Calculations on ZnFe2HfO6 (R3, rhombohedral) (under +2.25% shear between [0001] and [11-20]) with GGA-PBE yield a net spin moment of 0.0 Bohr magnetons per atom.
Calculations on Ca2Cd2SbAsI2 (Fmm2) (+1.2% shear strain between [001] and [100]) with GLLB-SC yield a calculated E_gap of 2.3 eV.
With GFN1-xTB (tight binding), we obtain for In3GaN4 (Pm, monoclinic) ((001) plane strained biaxially by -0.75%) an elastic strain energy of 0.911 meV per atom and an average in-plane stress (σxx + σyy)/2 (tensile > 0) of -1.046 GPa.
Calculations on NaLiNb2O6 (R3, rhombohedral) with GGA-PBE yield a mean atomic volume of 12 A^3/atom.